Calculated properties

[r2SCAN+rVV10] Cs2Hg3Se4 in Ibam: bulk modulus divided by modulus of rigidity = 2.21, longitudinal wave speed cL = 2.42 km s⁻¹, vt = 1.28 km s⁻¹, Debye velocity = 1.44 km s⁻¹, Debye temperature TD = 134 K, minimum lattice contribution to the thermal conductivity = 0.27 W m⁻¹ K⁻¹
[r2SCAN] iron distannide in C2/m: N(EF) with SOC = 0.53 per eV per atom
[r2SCAN] Y2HfNi9 in R-3m: Y 4d PDOS at EF (states/eV/Y atom) = 0.36, Hf 5d PDOS at EF (states/eV/Hf atom) = 0.59, Ni 3d PDOS at EF (states/eV/Ni atom) = 0.84
[r2SCAN] MnRu5Ga6 in Immm, Ru-99 Mossbauer data: ⟨δ⟩ relative to Ru metal = -0.60 mm/s
[r2SCAN] La3BiO2 in I4/mmm: absolute value of the nuclear quadrupole coupling constant of oxygen = 0.677 MHz, highest NQR transition frequency for O = 0.203 MHz
[r2SCAN+U] LiTb2FeO6 in R-3: electric field gradient Vzz at O = 8.00 ×10²¹ V/m², EFG asymmetry (O) = 0.36, absolute value of the nuclear quadrupole coupling constant of oxygen = 4.95 MHz, highest NQR transition frequency for O = 1.45 MHz
[r2SCAN+U+rVV10] Cu2FeCl6 in P-1: E_form = -0.81 eV per atom
[r2SCAN+U] Ra2GdCu2CoO7 in Pmmm: electron density-of-states effective mass = 1.3 mₑ, effective conduction band density of states (300 K) = 3.6e+19 cm^-3, CB1–CB2 separation within the CBM spin channel = 0.01 eV, hole effective mass mh* = 0.62 mₑ, effective hole mass for density of states calculations = 2.9 mₑ, effective valence band density of states (300 K) = 1.3e+20 cm^-3
[r2SCAN+rVV10] BaOs2O8 in C2/m: electric field gradient Vzz at Ba = -13.4 ×10²¹ V/m², EFG asymmetry (Ba) = 0.18, absolute value of the nuclear quadrupole coupling constant of barium = 76.2 MHz, highest NQR transition frequency for Ba = 38.3 MHz
[r2SCAN+rVV10 shifted to the HSE06 gap] KNaRuBr6 in P312: long-wavelength refractive index = 2.02, ion-clamped dielectric constant = 4.10, refractive index at a wavelength of 589 nm = 2.32, birefringence Δn at long wavelengths = 0.028, birefringence (λ = 589 nm) = 0.091, E_onset (direct absorption, α = 1/μm) = 1.67 eV
[r2SCAN] HfCu4Zn5 in P4/mmm: hyperbolic window width = 0.00 eV, average imaginary part of the interband relative permittivity (800–2500 nm) = 45
[r2SCAN] IrPd2Zn3Ga3 in P-62m, 193Ir Mössbauer spectrum: δIS (Ir, rel. to Ir metal) = -0.13 mm/s